Ca2AuC6 (P-3m1, #164) by DFT-r2SCAN -> crystallographic density D_x 4.55 g/cm^3, E_compound − E_competing phases 20 meV atom⁻¹, cohesive energy (E_coh) 6.17 eV/atom, DOS at the Fermi level 0.25 per eV per atom
InZr2CS2 (P-3m1, #164) by DFT-r2SCAN -> crystallographic density D_x 5.45 g/cm^3, E_compound − E_competing phases 77 meV atom⁻¹, cohesive energy (E_coh) 5.76 eV/atom, DOS at the Fermi level 0.27 per eV per atom